{"compound": "rhombohedral La2MnFeO6", "space_group": "R-3, No. 148", "method": "r²SCAN+rVV10", "magnetization M [Bohr magnetons per atom]": 0.70}